DFT results

formula	space group	functional	magnetic moment per atom [μB per atom]
IrO(AsO4)	P212121, #19	r2SCAN+rVV10	0.00
Fe2W2O9	R-3c, #167	r2SCAN	0.00
Cr3NiSi4	R3, #146	r2SCAN	0.00
Ag2S	Cmcm	r2SCAN	0.00